Simulation summary

Calculations on monoclinic CoPd2Ni3 (C2) (-3% uniaxial strain along [001], other dimensions held) with PBEsol yield an average nearest-neighbour interatomic distance of 2.462 Å, a smallest first-neighbour distance of nickel of 2.441 Å and a longest Ni–neighbour distance in the first coordination sphere of 2.832 Å. With PBE, we obtain for trigonal HfTaAlC (P-3m1) (+2.4% uniaxial strain along [0001], other dimensions held) an average nearest-neighbour interatomic distance of 2.404 Å, a smallest first-neighbour distance of aluminum of 2.931 Å and a longest Al–neighbour distance in the first coordination sphere of 3.186 Å. With PBEsol, we obtain for monoclinic CoPtPdNi (Pm) (+1% biaxial strain in the (001) plane, other dimensions held) an average nearest-neighbour interatomic distance of 2.598 Å, a smallest first-neighbour distance of nickel of 2.589 Å and a longest Ni–neighbour distance in the first coordination sphere of 2.785 Å. Calculations on orthorhombic BaPbZr2O6 (Pmm2) (+1.6% uniaxial strain along [001], other dimensions held) with PBEsol yield an average nearest-neighbour interatomic distance of 2.178 Å, a smallest first-neighbour distance of zirconium of 2.008 Å and a longest Zr–neighbour distance in the first coordination sphere of 2.265 Å.